DFT results

DFT-r2SCAN run on Sn4Sb (P-3m1) finished: total magnetic moment per atom = 0.00 μB per atom
DFT-r2SCAN run on Cu6ZnGe2 (P-62m) finished: total magnetic moment per atom = 0.00 μB per atom
DFT-r2SCAN run on Li2TiS3 (C2/c) finished: total magnetic moment per atom = 0.00 μB per atom
DFT-r2SCAN run on InBr3 (Fddd) finished: total magnetic moment per atom = 0.00 μB per atom
r²SCANh run on Ca5Ta4O15 (P-3c1) finished: total magnetic moment per atom = 0.00 μB per atom
DFT-r2SCAN run on TiW2C3 (P63/mmc) finished: total magnetic moment per atom = 0.00 μB per atom
r²SCAN+rVV10 run on Cu3ScSe3 (R-3) finished: total magnetic moment per atom = 0.00 μB per atom
DFT-r2SCAN run on BaSc4O6 (Cmcm) finished: total magnetic moment per atom = 0.00 μB per atom
DFT-r2SCAN run on HgBe2Te3 (Imm2) finished: total magnetic moment per atom = 0.00 μB per atom
B3LYP run on Hg3SnO2F6 (R-3m) finished: total magnetic moment per atom = 0.00 μB per atom
DFT-r2SCAN run on Hg3V2O6 (P-1) finished: total magnetic moment per atom = 0.00 μB per atom
DFT-r2SCAN run on L11 PtAg finished: total magnetic moment per atom = 0.00 μB per atom
r²SCAN+rVV10 run on Ga4Bi3Sb (I-42m) finished: total magnetic moment per atom = 0.00 μB per atom
r²SCAN+U run on NiGeO3 (C2/c) finished: total magnetic moment per atom = 0.00 μB per atom
DFT-r2SCAN run on Os3GaAlSi3 (P-1) finished: total magnetic moment per atom = 0.00 μB per atom
DFT-r2SCAN run on NaSrCaGeN3 (C2/m) finished: total magnetic moment per atom = 0.00 μB per atom
DFT-r2SCAN run on Zn2SiO4 (zinc orthosilicate) (Pmn21) finished: total magnetic moment per atom = 0.00 μB per atom
r²SCAN+rVV10 run on AgRh2Ir3As4Te8 (P-3) finished: total magnetic moment per atom = 0.00 μB per atom
DFT-r2SCAN run on SrYAlTiO6 (R3) finished: total magnetic moment per atom = 0.00 μB per atom
DFT-r2SCAN run on Os2GeSi2 (Pbcn) finished: total magnetic moment per atom = 0.00 μB per atom
DFT-r2SCAN run on ScZrN2 (P4/nmm) finished: total magnetic moment per atom = 0.00 μB per atom
r²SCANh run on Bi2O3 (bismuth sesquioxide) (C2/m) finished: total magnetic moment per atom = 0.00 μB per atom
r²SCAN+rVV10 run on PSe (P21/c) finished: total magnetic moment per atom = 0.00 μB per atom
DFT-r2SCAN run on Ti5ZnB4N (Pmmm) finished: total magnetic moment per atom = 0.00 μB per atom
r²SCAN+rVV10 run on Ni3AlTe2 (P63/mmc) finished: total magnetic moment per atom = 0.00 μB per atom
r²SCANh run on Hf3(CN2)F10 (C2/m) finished: total magnetic moment per atom = 0.00 μB per atom
DFT-r2SCAN run on TlIn3Te4 (I422) finished: total magnetic moment per atom = 0.00 μB per atom
DFT-r2SCAN run on CaAg4Au (F-43m) finished: total magnetic moment per atom = 0.00 μB per atom
DFT-r2SCAN run on ZnO (P42/mnm) finished: total magnetic moment per atom = 0.00 μB per atom; vs lab value: ZnO (P63mc): saturation moment per atom = 0.0045 μB (298 K, defect-induced magnetism, 480 nm thick film, maximum versus thickness; bulk is diamagnetic, SQUID magnetometry)
r²SCAN+rVV10 run on CuMgCdInTe4 (I-4) finished: total magnetic moment per atom = 0.00 μB per atom
DFT-r2SCAN run on LaBO3 (Cmcm) finished: total magnetic moment per atom = 0.00 μB per atom
DFT-r2SCAN run on Cu2SCl (R3m) finished: total magnetic moment per atom = 0.00 μB per atom